DFT results

According to RPBE ΔSCF on r2SCAN+rVV10 geometries, an F atom (bonded to Al of the surface; one of 2 alike) of reacted NF3 (split into N (on Al) and 3 × F (on Al)) on bare Al(111) (coverage 0.91 per nm²) (remark: its lab check passed, but had no case like this; other products may be lower) has a binding energy of the F 1s photoemission line (zero at the Fermi level, calibrated using one measured line) of 684.28 eV.
At the r2SCAN ΔSCF on r2SCAN+rVV10 geometries level, an F atom (in F5Mo; bonded to Mo, and to In of the surface; F-Mo 2.08 Å, F-surface In 2.12 Å) of reacted MoF6 (split into F5MoO (with O from the slab, on In) and F (on In)) on bixbyite In$_{2}$O$_{3}$(111) fluorinated to 3.4 bridge-bonded F atoms nm⁻² (at a coverage of 0.56/nm²) (remark: its lab check passed, but had no case like this; other products may be lower) shows a F 1s BE (vs. E$_{vac}$ of the adsorbate-free surface, one-point calibration to experiment) of 690.38 eV.
At the r2SCAN ΔSCF on HSE06 geometries level, an added F atom (bonded to 1 Zn at 2.12 Å and 1 Hf at 2.12 Å with an angle of 124°; at the interface) at an O vacancy with added 2 F (charge 0; 0.3 Å into the amorphous HfO2 from the interface) in a stack of amorphous HfO2 on amorphous InGa3Zn2O8 (remark: atoms' shifts narrowly missed their lab check; one small model of the interface) shows a F 1s core-electron binding energy (CEBE) relative to E$_{v}$ of amorphous InGa$_{3}$Zn$_{2}$O$_{8}$, after one-point calibration to experiment of 683.06 eV.
According to PBEsol ΔSCF on r2SCAN+rVV10 geometries, an F atom (bonded to C) of intact adsorbed CF2 on Ru(0001), with a quarter layer of O in hcp hollows (2×2) (coverage 0.99 per nm²) (remark: its lab check passed, but had no case like this; at best metastable, as a reacted form is lower) has a binding energy of the F 1s photoemission line (zero at the Fermi level, calibrated using one measured line) of 685.91 eV.
At the HSE06 ΔSCF on r2SCAN+rVV10 geometries level, an F atom (bonded to B; one of 2 alike) of intact adsorbed BF3 on pristine (101) facet of anatase TiO$_{2}$ (at a coverage of 0.86/nm²) (remark: its lab check passed, but had no case like this) shows a F 1s BE (vs. E$_{vac}$ of the adsorbate-free surface, one-point calibration to experiment) of 690.92 eV.
At the r2SCAN ΔSCF on r2SCAN+rVV10 geometries level, an F atom (bonded to C, and to Ti of the surface) of intact adsorbed CF3 on clean C54-TiSi$_{2}$(001) (at a coverage of 0.64/nm²) (remark: its lab check passed, but had no case like this; the thin slab distorts; the surface is metastable, as it has a lower form) shows a binding energy of the F 1s photoemission line (zero at the Fermi level, calibrated using one measured line) of 687.29 eV.
According to PBEsol ΔSCF on r2SCAN+rVV10 geometries, an F atom (bonded to C; F-C 1.37 Å; one of 4 alike) of intact adsorbed hexafluorobutadiene on pristine GaN (10$\bar{1}$0) facet (at a coverage of 1.01/nm²) (remark: its lab check passed, but had no case like this) has a F 1s BE (vs. E$_{vac}$ of the adsorbate-free surface, one-point calibration to experiment) of 691.22 eV.
According to r2SCAN ΔSCF on r2SCAN+rVV10 geometries, an F atom (bonded to Ti of the surface) of reacted NF3 (split into F2HN (with H from the slab, with no bond to the surface) and F (on Ti)) on (111)-oriented TiN with one NH on every N site of the next growth layer (at a coverage of 1.08/nm²) (remark: its lab check passed, but had no case like this; an idealized termination; other products may be lower) has a binding energy of the F 1s photoemission line (zero at the Fermi level, calibrated using one measured line) of 685.06 eV.
According to HSE06 ΔSCF, an added F atom (bonded to 1 Ga at 1.76 Å; 0.9 Å into the amorphous SiO2 from the interface at the Ga face (0001) of GaN) at a Ga dangling bond (backed by three N) with added F (charge 0; at the interface at the Ga face (0001) of GaN) in a stack of SiO$_{2}$ on polar GaN surfaces (remark: atoms' shifts narrowly missed their lab check; one small model of the interface) has a F 1s line position on the binding-energy scale (GaN VBM at zero, calibrated to one measured line) of 681.19 eV.
According to HSE06 ΔSCF on r2SCAN+rVV10 geometries, an F atom (bonded to Hf of the surface) of reacted XeF2 (split into Xe (with no bond to the surface) and 2 × F (on Hf)) on amorphous HfO$_{2}$ with 6.7 F atoms/nm² (at a coverage of 0.84/nm²) (remark: its lab check passed, but had no case like this; one small patch, and a learned potential made the glass; the surface is metastable, as it has a lower form; other products may be lower) has a F 1s BE (vs. E$_{vac}$ of the adsorbate-free surface, one-point calibration to experiment) of 689.23 eV.
According to HSE06 ΔSCF, an added F atom (bonded to 1 Si at 1.60 Å; 0.5 Å into the amorphous SiO2 from the interface) at a Si dangling bond (backed by three Si, a centre of the Pb family) with added F (charge 0; 0.1 Å into the Si from the interface) in a stack of SiO2 on Si(110) (remark: atoms' shifts narrowly missed their lab check; one small model of the interface) has a Si-VBM-referenced F 1s binding energy E$_{b}$ with single-line calibration to experiment of 684.48 eV.
According to HSE06 ΔSCF on r2SCAN+rVV10 geometries, an F atom (bonded to Si of the surface) of reacted SiF4 (split into F3Si (on N and Si) and F (on Si)) on bare (0001) face of beta-Si$_{3}$N$_{4}$ (at a coverage of 0.67/nm²) (remark: its lab check passed, but had no case like this; the surface is metastable, as it has a lower form; other products may be lower) has a F 1s BE (vs. E$_{vac}$ of the adsorbate-free surface, one-point calibration to experiment) of 691.74 eV.
According to PBEsol ΔSCF on r2SCAN+rVV10 geometries, a surface F atom (bonded to Si of the adsorbate; 0.1 Å above the adsorbate-free surface's top heavy atom) beside reacted Si2H6 (split into H4Si (with no bond to the surface) and FH2Si (with F from the slab, on Si)) on Si(100)-(2×1) with two F atoms per dimer, one at each end (at a coverage of 0.85/nm²) (remark: its lab check passed, but had no case like this; other products may be lower) has a F 1s BE (vs. E$_{vac}$ of the adsorbate-free surface, one-point calibration to experiment) of 691.81 eV.
According to PBEsol ΔSCF on r2SCAN+rVV10 geometries, an F atom (bonded to Si of the surface) of reacted NF3 (split into FN (on Ge and Si), F (on Si) and F (on Ge)) on Si$_{0.5}$Ge$_{0.5}$(100)-p(2×2) (clean, asymmetric-dimer model) (at a coverage of 0.82/nm²) (remark: one random arrangement of the alloy; other products may be lower) has a F 1s BE (vs. E$_{vac}$ of the adsorbate-free surface, one-point calibration to experiment) of 690.26 eV.
At the PBEsol ΔSCF on r2SCAN+rVV10 geometries level, an F atom (in F3S, which has no bond to the surface; bonded to S; one of 3 alike) of reacted SF6 (split into F3S (with no bond to the surface) and 3 × F (on Cu)) on pristine copper (100) substrate (at a coverage of 0.99/nm²) (remark: its lab check passed, but had no case like this; other products may be lower; a charge-transfer final state, so the main line may lie higher) shows a binding energy of the F 1s photoemission line (zero at the Fermi level, calibrated using one measured line) of 687.27 eV.
At the PBEsol ΔSCF on r2SCAN+rVV10 geometries level, an F atom (bonded to Ga of the surface; F-surface Ga 1.76 Å) of reacted NF3 (split into FN (on As and Ga) and 2 × F (on Ga)) on pristine GaAs (110) facet (at a coverage of 0.74/nm²) (remark: its lab check passed, but had no case like this; other products may be lower) shows a F 1s BE (vs. E$_{vac}$ of the adsorbate-free surface, one-point calibration to experiment) of 688.49 eV.
According to RPBE ΔSCF on r2SCAN+rVV10 geometries, an F atom (in CF; bonded to C) of reacted CF3 (split into CF (on W) and 2 × F (on W)) on pristine tungsten (110) substrate (at a coverage of 0.88/nm²) (remark: its lab check passed, but had no case like this; other products may be lower) has a binding energy of the F 1s photoemission line (zero at the Fermi level, calibrated using one measured line) of 685.13 eV.
According to HSE06 ΔSCF on r2SCAN+rVV10 geometries, an F atom (bonded to C; F-C 1.30 Å; one of 4 alike) of intact adsorbed hexafluorobutadiene on amorphous Al$_{2}$O$_{3}$ with 7.2 F atoms/nm² (at a coverage of 0.90/nm²) (remark: its lab check passed, but had no case like this; one small patch, and a learned potential made the glass; the surface is metastable, as it has a lower form) has a F 1s BE (vs. E$_{vac}$ of the adsorbate-free surface, one-point calibration to experiment) of 694.87 eV.
At the PBEsol ΔSCF on r2SCAN+rVV10 geometries level, an F atom (in F4Mo; bonded to Mo, and to Ta of the surface; one of 4 alike) of reacted MoF6 (split into F4Mo (on Ta) and 2 × F (on Ta)) on pristine tantalum (110) substrate (at a coverage of 0.81/nm²) (remark: its lab check passed, but had no case like this; other products may be lower) shows a binding energy of the F 1s photoemission line (zero at the Fermi level, calibrated using one measured line) of 684.66 eV.
According to RPBE ΔSCF on r2SCAN+rVV10 geometries, an F atom (bonded to C) of intact adsorbed CF2 on half-monolayer (2×1) phase of O in triply coordinated sites on Mo(110) (at a coverage of 0.89/nm²) (remark: its lab check passed, but had no case like this) has a binding energy of the F 1s photoemission line (zero at the Fermi level, calibrated using one measured line) of 685.67 eV.
At the HSE06 ΔSCF level, an added F atom (bonded to 1 Zr at 2.07 Å and 1 Hf at 2.17 Å with an angle of 123°; 0.7 Å into the orthorhombic Hf0.5Zr0.5O2 from the interface) at an O vacancy with added F (charge +1; 0.7 Å into the orthorhombic Hf0.5Zr0.5O2 from the interface) in a stack of orthorhombic Hf0.5Zr0.5O2(100) on amorphous SiO2 (remark: atoms' shifts narrowly missed their lab check; one small model of the interface; the alloy is an ordered stand-in) shows a core-level F 1s binding energy (from the valence band maximum of orthorhombic Hf0.5Zr0.5O2, calibrated to one measured line) of 682.70 eV.
According to r2SCAN ΔSCF on r2SCAN+rVV10 geometries, an F atom (bonded to Si; one of 2 alike) of intact adsorbed SiF2 on α-quartz SiO$_{2}$(0001) with a geminal silanol surface concentration of 9.7 × 10¹⁴ cm⁻² (at a coverage of 0.70/nm²) (remark: its lab check passed, but had no case like this) has a F 1s BE (vs. E$_{vac}$ of the adsorbate-free surface, one-point calibration to experiment) of 691.29 eV.
According to PBEsol ΔSCF on r2SCAN+rVV10 geometries, an F atom (bonded to 5 Mg of the surface) of the adsorbed product of the step WF6 → WF5* + F* on pristine MgO (100) facet (at a coverage of 0.71/nm²) (remark: its lab check passed, but had no case like this; the product may have lower forms) has a F 1s BE (vs. E$_{vac}$ of the adsorbate-free surface, one-point calibration to experiment) of 690.26 eV.
According to HSE06 ΔSCF on r2SCAN+rVV10 geometries, an F atom (bonded to Hf; accepting an H bond from O; one of 2 alike) of intact adsorbed HfF4 on amorphous Si2N2O with 1.7 NH2, 3.4 OH and 3.4 NH per nm² (coverage 0.85 per nm²) (remark: its lab check passed, but had no case like this; one small patch, and a learned potential made the glass; the surface is metastable, as it has a lower form) has a F 1s BE (vs. E$_{vac}$ of the adsorbate-free surface, one-point calibration to experiment) of 689.78 eV.